Calculated properties

Ni$_2$Nb in Immm / GGA-PBEsol / formation enthalpy -0.26 eV/atom
Cu10InPb in Pmmm / SOGGA (remark: doubtful: it includes the strain energy of another functional's geometry) / formation enthalpy 0.09 eV/atom
GaPdLaN in P4/nmm / r²SCAN / formation enthalpy -1.10 eV/atom
CoIrW$_2$ in P4/mmm / r²SCAN / formation enthalpy -0.05 eV/atom
NiVGe in P$\bar{6}$m2 / PET-OMat-S (machine-learned potential) / formation enthalpy -0.27 eV/atom
GaAlTeSSe in Pc, (2+2) SL / r²SCAN / formation enthalpy -0.76 eV/atom
CuAlPt$_2$W$_2$ in P4mm, (1+1) SL / MS2 (remark: doubtful: it includes the strain energy of another functional's geometry) / formation enthalpy -0.27 eV/atom
GaInZn$_2$P$_2$O$_2$ in Pm, (1+1) SL / HSE06 (remark: doubtful: it includes the strain energy of another functional's geometry) / formation enthalpy -0.78 eV/atom